Calculated properties

Task: estimate the PBE+D3(BJ) result for VSnS4 (space group P-3m1, No. 164) (in the unit cell of VSnSe4).
Answer: mean distance to the nearest neighbour 2.515 Å and mean distance from the S site to its 3 nearest neighbours 2.516 Å

Q: What does DFT-PBEsol give for Mg2CdZn3Se6 (space group P3m1, No. 156) (+1% equibiaxial strain in (11-20), other strain components zero)?
A: The mean distance to the nearest neighbour is 2.501 Å, the shortest distance from Zn to its first shell of neighbours is 2.455 Å and the longest distance from Zn to its first shell of neighbours is 2.504 Å.

Task: estimate the DFT-PBE result for a 2D slab of CdF2 (biaxial in-plane strain ε = +2%).
Answer: mean distance to the nearest neighbour 2.297 Å, height between the outermost atoms 1.897 Å, shortest distance from Cd to its first shell of neighbours 2.297 Å and longest distance from Cd to its first shell of neighbours 2.297 Å

Q: What does DFT-PBEsol give for BaCuPbO4 (space group I4mm, No. 107) (+2.25% equibiaxial strain in (100), other strain components zero)?
A: The mean distance to the nearest neighbour is 2.116 Å, the shortest distance from Ba to its first shell of neighbours is 2.611 Å and the longest distance from Ba to its first shell of neighbours is 2.852 Å.

Task: estimate the DFT-PBE result for ZrAl3 (space group I4/mmm, No. 139) (in the unit cell of TiAl3).
Answer: mean distance to the nearest neighbour 2.718 Å and mean distance from the Zr site to its 12 nearest neighbours 2.831 Å

Q: What does DFT-PBEsol give for Ag2CuIn (space group P3m1, No. 156) (+1.5% equibiaxial strain in (0001), other strain components zero)?
A: The mean distance to the nearest neighbour is 2.745 Å, the shortest distance from Cu to its first shell of neighbours is 2.483 Å and the longest distance from Cu to its first shell of neighbours is 3.020 Å.

Q: What does DFT-PBE give for a sheet of Y2C2IBr (+3% uniaxial strain in its plane, at right angles to a shortest lattice vector, other dimensions held)?
A: The mean distance to the nearest neighbour is 2.226 Å, the height between the outermost atoms is 6.706 Å, the shortest distance from Br to its first shell of neighbours is 2.907 Å and the longest distance from Br to its first shell of neighbours is 3.141 Å.

Q: What does DFT-PBEsol give for BaCdC2O6 (space group R-3m, No. 166) (in the unit cell of BaMgC2O6)?
A: The mean distance to the nearest neighbour is 1.526 Å and the mean distance from the Cd site to its 6 nearest neighbours is 2.168 Å.

Q: What does DFT-PBEsol give for a 2D slab of Ti2Te3S?
A: The mean distance to the nearest neighbour is 2.572 Å, the height between the outermost atoms is 3.798 Å, the lattice constant a is 3.397 Å, the lattice constant b is 6.270 Å and the mean distance from the Ti site to its 6 nearest neighbours is 2.683 Å.

Q: What does DFT (r2SCAN) give for Ti6CN5 (space group C2/m) (+2% biaxial strain in the (100) plane, other dimensions held)?
A: The mean distance to the nearest neighbour is 2.126 Å, the shortest distance from N to its first shell of neighbours is 2.139 Å and the longest distance from N to its first shell of neighbours is 2.217 Å.

Task: estimate the DFT-PBE result for Sc2InAlN4 (space group C2/m) (+1.5% shear strain between [100] and [010]).
Answer: mean distance to the nearest neighbour 2.168 Å, shortest distance from Sc to its first shell of neighbours 2.176 Å and longest distance from Sc to its first shell of neighbours 2.333 Å

Task: estimate the DFT-PBEsol result for BaSrHf2O6 (space group P4/mmm, No. 123) (+3% equibiaxial strain in (001), other strain components zero).
Answer: mean distance to the nearest neighbour 2.262 Å, shortest distance from O to its first shell of neighbours 2.037 Å and longest distance from O to its first shell of neighbours 2.125 Å

Q: What does DFT-PBEsol give for cubic perovskite RbMnF3 (space group Pm-3m, No. 221) (in the unit cell of RbVF3)?
A: The mean distance to the nearest neighbour is 2.239 Å and the mean distance from the Mn site to its 6 nearest neighbours is 2.068 Å.

Q: What does DFT-PBEsol give for MnCoSeTe (space group P3m1, No. 156) ([0001] axis strained by +1.5%, remaining dimensions unchanged)?
A: The mean distance to the nearest neighbour is 2.523 Å, the shortest distance from Co to its first shell of neighbours is 2.468 Å and the longest distance from Co to its first shell of neighbours is 2.634 Å.

Task: estimate the DFT-PBE result for Ba2ZrNbO6 (space group P4/mmm, No. 123) ([100] axis strained by +2%, remaining dimensions unchanged).
Answer: mean distance to the nearest neighbour 2.250 Å, shortest distance from O to its first shell of neighbours 2.038 Å and longest distance from O to its first shell of neighbours 2.142 Å

Q: What does DFT-PBE give for AsAl2BN4 (space group Pm, No. 6) (+1.5% equibiaxial strain in (001), other strain components zero)?
A: The mean distance to the nearest neighbour is 1.778 Å, the shortest distance from N to its first shell of neighbours is 1.528 Å and the longest distance from N to its first shell of neighbours is 2.089 Å.

Q: What does DFT-PBE give for Hf4AlC3 (space group P6_3/mmc, No. 194) (in the unit cell of Nb4AlC3)?
A: The mean distance to the nearest neighbour is 2.277 Å and the mean distance from the Hf site to its first shell of neighbours is 2.230 Å.

Task: estimate the DFT-PBEsol result for PbHf2SiO8 (space group P3m1) (on the lattice of PbGe2SiO8).
Answer: mean distance to the nearest neighbour 1.733 Å and mean distance from the Hf site to its 4 nearest neighbours 1.863 Å

Task: estimate the DFT (r2SCAN) result for a 2D slab of TiF3.
Answer: mean distance to the nearest neighbour 1.988 Å, height between the outermost atoms 2.027 Å, lattice constant a 5.447 Å and mean distance from the F site to its 2 nearest neighbours 1.988 Å

Q: What does DFT-PBEsol give for hexagonal perovskite RbNiCl3 (-3% equibiaxial strain in (0001), other strain components zero)?
A: The mean distance to the nearest neighbour is 2.552 Å, the shortest distance from Ni to its first shell of neighbours is 2.356 Å and the longest distance from Ni to its first shell of neighbours is 2.356 Å.

Task: estimate the DFT-PBE result for HfTiO4 (space group Pmmm, No. 47) (+2.25% shear deformation between [100] and [010]).
Answer: mean distance to the nearest neighbour 2.012 Å, shortest distance from Ti to its first shell of neighbours 1.983 Å and longest distance from Ti to its first shell of neighbours 2.066 Å

Task: estimate the DFT-PBE result for L12 VPt3 (-1.5% equibiaxial strain in (111), other strain components zero).
Answer: mean distance to the nearest neighbour 2.728 Å, shortest distance from Pt to its first shell of neighbours 2.728 Å and longest distance from Pt to its first shell of neighbours 2.756 Å

Task: estimate the DFT (r2SCAN) result for Cs2AlGaS4 (space group C2, No. 5) (+2.4% equibiaxial strain in (001), other strain components zero).
Answer: mean distance to the nearest neighbour 2.632 Å, shortest distance from Al to its first shell of neighbours 2.261 Å and longest distance from Al to its first shell of neighbours 2.263 Å

Q: What does DFT-PBE give for InGaAl2O6 (space group Cm, No. 8) ([100] axis strained by -3%, remaining dimensions unchanged)?
A: The mean distance to the nearest neighbour is 1.882 Å, the shortest distance from Ga to its first shell of neighbours is 1.881 Å and the longest distance from Ga to its first shell of neighbours is 1.931 Å.

Q: What does DFT-PBE give for SiC7 (space group P-43m, No. 215) (+2% equibiaxial strain in (001), other strain components zero)?
A: The mean distance to the nearest neighbour is 1.654 Å, the shortest distance from Si to its first shell of neighbours is 1.784 Å and the longest distance from Si to its first shell of neighbours is 1.784 Å.

Task: estimate the DFT-PBE result for Al2PAs (space group R3m, No. 160) (in the unit cell of Ga2PAs).
Answer: mean distance to the nearest neighbour 2.418 Å and mean distance from the Al site to its 4 nearest neighbours 2.436 Å

Task: estimate the DFT-PBE result for In2GaAlSb4 (space group Fmm2, No. 42) (+1.5% equibiaxial strain in (001), other strain components zero).
Answer: mean distance to the nearest neighbour 2.767 Å, shortest distance from Al to its first shell of neighbours 2.728 Å and longest distance from Al to its first shell of neighbours 2.751 Å

Q: What does DFT-PBEsol give for YTaO4 (space group P-4m2) (on the lattice of InTaO4)?
A: The mean distance to the nearest neighbour is 2.082 Å and the mean distance from the Y site to its 4 nearest neighbours is 2.163 Å.

Task: estimate the DFT-PBEsol result for Ta3Nb3AsP5 (space group Cm, No. 8) ([001] axis strained by -3.6%, remaining dimensions unchanged).
Answer: mean distance to the nearest neighbour 2.484 Å, shortest distance from Nb to its first shell of neighbours 2.463 Å and longest distance from Nb to its first shell of neighbours 2.553 Å

Task: estimate the DFT-PBEsol result for TiO2 (space group P3221) (+1.6% biaxial strain in the (0001) plane, other dimensions held).
Answer: mean distance to the nearest neighbour 1.821 Å, shortest distance from Ti to its first shell of neighbours 1.821 Å and longest distance from Ti to its first shell of neighbours 1.821 Å

Task: estimate the DFT-PBE result for WCrP4 (space group Cm, No. 8) (in the unit cell of WReP4).
Answer: mean distance to the nearest neighbour 2.290 Å and mean distance from the Cr site to its 7 nearest neighbours 2.447 Å

Task: estimate the DFT-PBEsol result for GeSb2Te4 (space group I-4m2, No. 119) (in the unit cell of SnSb2Te4).
Answer: mean distance to the nearest neighbour 3.027 Å and mean distance from the Ge site to its 6 nearest neighbours 3.037 Å